r2SCAN meta-GGA gives the 90-degree Shockley partial in AsIn (space group F-43m) (Burgers vector 1/6⟨112⟩, line along ⟨110⟩, glide plane (111), core structure: glide set, with the single-period reconstruction, dipole array with cores 21 Å apart) (remark: this method missed its lab check; a filled level lies in the conduction band, which a lone core would probably empty) a ΔE_core per unit dislocation length, referenced to the structure most stable in r2SCAN, averaged over the As-core and In-core dislocations of 0.025 eV/Å.
r2SCAN meta-GGA gives the interstitial-type Frank partial dislocation in AsB (space group F-43m) (Burgers vector 1/3⟨111⟩, line along ⟨110⟩, fault plane (111), core structure: 5/7 ring, with every atom fourfold, dipole array with cores 17 Å apart) (remark: this method missed its lab check; the cell has little or no gap, so it may not be converged) a ΔE_core per unit dislocation length, referenced to the structure most stable in r2SCAN, averaged over the As-core and B-core dislocations of 0.040 eV/Å.
r2SCAN meta-GGA predicts that the 30-degree Shockley partial in BN (space group F-43m) (Burgers vector 1/6⟨112⟩, line along ⟨110⟩, glide plane (111), core structure: shuffle set, without the glide set's core column, dipole array with cores 12 Å apart) (remark: this method missed its lab check) has a ΔE_core per unit dislocation length, referenced to the structure most stable in r2SCAN, averaged over the B-core and N-core dislocations of 0.946 eV/Å.
HSE06 on r²SCAN geometries predicts that the 90° Shockley partial in AlP (space group F-43m) (Burgers vector 1/6⟨112⟩, line along ⟨110⟩, glide plane (111), core structure: glide set, with the single-period reconstruction, dipole array with cores 19 Å apart) (remark: the same calculation in r2SCAN missed its lab check; the cell has little or no gap, so it may not be converged) has a ΔE_core per unit dislocation length, referenced to the structure most stable in r2SCAN, averaged over the Al-core and P-core dislocations of 0.046 eV/Å.